Computed values

| Compound | Symmetry | Theory | Bulk modulus B0 [GPa] |
|---|---|---|---|
| monoclinic ordered FeSe0.5S1.5 | Pm | DFT (PBEsol) | 162 |